Computed values

formula  case  method  remark  result
gas-phase reaction HF + SiCl(OSiH3)3 → HCl + SiF(OSiH3)3  second reactant: a molecular model of a chloride; surface modeled: silica  r2SCAN-D4//ωB97X-D3(BJ)  not checked against measurements  activation enthalpy at 298 K (from separated reactants, singlet path) 94.7 kJ/mol
gas-phase reaction Ta(OMe)5 + H2S → Ta(OMe)4(SH) + MeOH  -  ωB97M-V//PBE0-D3(BJ)  not checked against measurements; the saddle lies below the separated products; the barrier from the reactants' complex may be much higher  activation enthalpy at 298 K (one step, from separated reactants) 7.6 kJ/mol; Gibbs energy of activation at 298 K and 1 bar (one step, from separated reactants) 56 kJ/mol; Gibbs energy of activation at 500 K and 1 bar (one step, from separated reactants) 89 kJ/mol; Gibbs energy of activation at 700 K and 1 bar (one step, from separated reactants) 122 kJ/mol
gas-phase addition of H2 to RuO4 to form RuO2(OH)2  -  PW6B95-D3(BJ)//ωB97X-D3(BJ)  not checked against measurements  activation enthalpy at 298 K (from separated reactants, singlet path) 53.7 kJ/mol
gas-phase reaction Nb(N(CH3)2)5 → NbH(N(CH3)2)4 + CH3NCH2  -  optB88-vdW//PBE0-D3(BJ)  the same calculation in ωB97M-V missed its lab check on main-group barriers; the saddle lies below the separated products  activation enthalpy at 298 K (one step) 140.4 kJ/mol
gas-phase reaction V(NHtBu)4 → V(NH2)(NHtBu)3 + Me2C=CH2  -  r2SCAN-D4//PBE0-D3(BJ)  not checked against measurements  activation enthalpy at 298 K (one step) 265.8 kJ/mol
the gas-phase reaction Pb(NEtMe)2 → PbH(NEtMe) + MeN=CHMe  -  CCSD(T)//PBE0-D3(BJ)  not checked against measurements  activation enthalpy at 298 K (one step) 114.3 kJ/mol
gas-phase reaction InH2I → InH + HI  -  CCSD(T)//PBE0-D3(BJ)  not checked against measurements  activation enthalpy at 298 K (one step) 165.1 kJ/mol
gas-phase reaction AlH(CH3)F → AlF + CH4  -  r2SCAN+rVV10//PBE0-D3(BJ)  the same calculation in ωB97M-V missed its lab check on main-group barriers  activation enthalpy at 298 K (one step) 311.6 kJ/mol
gas-phase reaction of Ti(N(CH3)2)4 with SiH4 to form Ti(N(CH3)2)3(SiH3) and HN(CH3)2  -  PBE0-D3(BJ)//ωB97X-D3(BJ)  not checked against measurements  activation enthalpy at 298 K (from separated reactants, singlet path) 105.1 kJ/mol
gas-phase reaction Ru(chd)(CO)2 + Si(CH3)(OSiH3)3 → Ru(Si(OSiH3)3)(CH3)(chd)(CO)2  second reactant: a molecular model of a methyl; surface modeled: a low-k organosilicate; chd: 1,3-cyclohexadiene  PBE0-D3(BJ)//ωB97X-D3(BJ)  not checked against measurements  activation enthalpy at 298 K (from separated reactants, singlet path) 33.6 kJ/mol
gas-phase abstraction from In(CH3)3 by atomic hydrogen to form In(CH2)(CH3)2 and H2  -  ωB97M-V//ωB97X-D3(BJ)  this method missed its lab check on activation energies  activation enthalpy at 298 K (from separated reactants, doublet path) 32.5 kJ/mol
gas-phase reaction Hf(CH3)2Cp2 + SiCl(OSiH3)3 → Hf(CH3)Cp2Cl + Si(CH3)(OSiH3)3  second reactant: a molecular model of a chloride; surface modeled: silica  PW6B95-D3(BJ)//ωB97X-D3(BJ)  not checked against measurements; part of the path wasn't followed, so the barrier may be higher  activation enthalpy at 298 K (from separated reactants, singlet path) 97.1 kJ/mol